First-principles data

## tetragonal Mn₈N (space group P4₂/mnm, tetragonal)
r2SCAN results
EFG Vzz (N): 1.15 ×10²¹ V/m²
quadrupole asymmetry parameter for nitrogen: 0.33
N quadrupolar coupling constant CQ (absolute value): 0.570 MHz
position of the highest-frequency peak in the nitrogen NQR spectrum: 0.475 MHz

## monoclinic La₈CoAg₂ (space group C2/m, monoclinic)
r2SCAN results
EFG Vzz (Co): -5.67 ×10²¹ V/m²
quadrupole asymmetry parameter for cobalt: 0.46
Co quadrupolar coupling constant CQ (absolute value): 57.6 MHz
position of the highest-frequency peak in the cobalt NQR spectrum: 12.1 MHz
EFG Vzz (Ag): 6.51 ×10²¹ V/m²
quadrupole asymmetry parameter for silver: 0.71